Simulation summary

crystal, symmetry, case, theory, result
cubic NNi2W3, P4_132, "neutral W vacancy (V_W), 24-atom cell", PBEsol, density of states N(E) averaged over approximately EF ± 0.4 eV 0.699 states/eV per atom
RuPtNi2Al2, P4mm, "(110) surface, 7.9 Å film", PBEsol, surface energy 2.08 J m⁻²